compound  symmetry  method  remark  result
HfZrTiNi₂Pd₂As₄  Pm, #6  r2SCAN  -  elastic constant (C46) 0.6 GPa
ordered Ba₀.₈Sr₀.₂  I4/m, #87  r2SCAN  elastically unstable  elastic constant (C11) 12.6 GPa; elastic constant (C12) 7.4 GPa; elastic constant (C13) 6.6 GPa; elastic constant (C33) 13.8 GPa; elastic constant (C44) 8.8 GPa; elastic constant (C66) 6.5 GPa